First-principles data

We ran r2SCAN+rVV10 on AgTeBr [P21/m] and found that its nearest neighbours (Ag–Te) is 2.67 Å and its nearest neighbours (Ag–Br) is 2.75 Å.

We ran r2SCAN+U on K$_{4}$UNb$_{3}$O$_{12}$ [Im$\bar{3}$m, cubic] and found that its electron effective mass is 0.75 electron masses.

We ran r²SCAN on Ni$_{21}$Ga$_{2}$B$_{6}$ [Fm$\bar{3}$m, cubic] and found that its electrons per atom (filled shells, Ni 3d) is 8.8, its band centre from the Fermi level (filled shells, Ni 3d) is -2.17 eV, its electrons per atom (filled shells, Ga 4s) is 1.3, its band centre from the Fermi level (filled shells, Ga 4s) is -7.53 eV, its electrons per atom (filled shells, Ga 4p) is 2.6 and its band centre from the Fermi level (filled shells, Ga 4p) is -4.03 eV.

When Ba2Sr [I4/mmm] is calculated with r²SCAN, the colour CIELAB (L*) is 78, the colour CIELAB (a*) is 3, the colour CIELAB (b*) is 5 and the colour CIELAB (C*) is 6.

We ran r2SCAN+rVV10 shifted to the HSE06 gap on SrCaIn2Br6 [R3] and found that its refractive index at long wavelengths is 1.93, its electronic permittivity is 3.73, its refractive index at 589 nm is 2.00, its birefringence at long wavelengths is 0.029, its birefringence at 589 nm is 0.031 and its Abbe number is 18.

When In9Sn2Bi [P4/mmm] is calculated with r²SCAN, the resistivity times mean free path along worst axis is 9.94 ×10⁻¹⁶ Ω m².

We ran r2SCAN+rVV10 on Ba2ScTaSe6 [R-3m] and found that its formation energy is -1.73 eV per atom.

When NaAg$_{2}$SbCl$_{6}$ [R3, rhombohedral] is calculated with r2SCAN+rVV10, the quadrupole coupling size (Sb) is 9.62 MHz and the highest NQR line (Sb) is 2.89 MHz.